DFT results

When the V-Fe-Ni-Rh compound VFeNiRh in No. 47 is calculated with r²SCAN, the plasma frequency is 4.07 eV, the rms Fermi velocity is 4.24 ×10⁵ m/s, the resistivity times mean free path is 13.7 ×10⁻¹⁶ Ω m², the lowest plasma frequency is 4.02 eV, the highest plasma frequency is 4.15 eV and the resistivity times mean free path along best axis is 13.2 ×10⁻¹⁶ Ω m².